Simulation summary

rev-vdW-DF2 gives an antiparallel bilayer of MoSe2 on WSe2 midway between AbA BaB and AbA CbC stacking (sites lettered from the bottom, anions in capitals, strained to a common lattice, doped by two symmetric gates, carriers at 300 K, atoms held fixed) (remark: not checked against measurements) an electronic free energy relative to AbA BaB stacking with 3×10¹³ electrons per cm² of 26.47 meV per unit cell.